A surface O atom (bonded to 3 Hf; 4.7 Å below the adsorbate-free surface's top heavy atom; one of 3 alike) beside intact adsorbed SiMe3Cl on fluorinated (1̄11) surface of monoclinic HfO₂ with 18.3 F atoms per nm² (0.76 nm⁻² coverage) was studied in r²SCAN+rVV10 (remark: the surface is metastable, as it has a lower form; a bond of the surface opens), where its smallest bond length d(O–Hf) equals 2.04 Å and its largest bonded O–Hf distance equals 2.09 Å.